First-principles data

Crystal & Space group & Method & Remark & Static dielectric constant \\
\hline
CdBeSSe & P3m1 & PBEsol & - & 9.0 \\
AlPSe4 & I-4 & PBEsol & - & 10.0 \\
SrCP$_2$ & R$\bar{3}$m & PBEsol & doubtful & 15.2 \\
Rb$_6$TeSe$_2$ & Immm & PBEsol & - & 6.1 \\
RbNa$_3$Br$_4$ & Pm$\bar{3}$m & PBEsol & - & 12.7 \\
HgZn$_2$S$_3$ & P3m1 & PBEsol & doubtful & 12.9 \\
K$_4$H$_3$Cl & Pm$\bar{3}$m & PBEsol & - & 9.8 \\
InYAl$_2$N$_4$ & I$\bar{4}$ & PBEsol & - & 11.4 \\
NaSrSb & P$\bar{6}$2m & PBEsol & doubtful & 17.7 \\
TiNiGe half-Heusler & - & PBEsol & - & 27.8 \\
Ga$_2$AlP$_2$N & I$\bar{4}$m2 & PBEsol & doubtful & 15.0 \\
CsRb$_2$I$_3$ & P$\bar{3}$m1 & PBEsol & - & 8.2 \\
Ca4TeS3 & Pm-3m & PBE & - & 16.6 \\
MgZnSe2 & P3m1 & PBE & - & 9.1 \\
Cu$_4$IBr$_3$ & P$\bar{4}$3m & PBEsol & doubtful & 9.1 \\
HfPdSi & F-43m & PBEsol & - & 21.1 \\